Simulation summary

TaNb2Si2 (space group P4/mbm), +0.8% biaxial strain in the (110) plane by PBEsol => DOS within ~0.2 eV of E_F 0.618 states/eV per atom, E_strain 2.113 meV/atom, ⟨σ_∥⟩ (tension positive) 3.065 GPa
RuCo₃Eu₂Si₄ (space group No. 21), +3% uniaxial strain along [010], other dimensions held by PBEsol => DOS within ~0.2 eV of E_F 1.183 states/eV per atom, spin polarisation in the vicinity of the Fermi level 63.39 %, maximum local spin moment 6.628 μB, E_strain 6.935 meV/atom, σ_uniaxial (tensile > 0) 4.612 GPa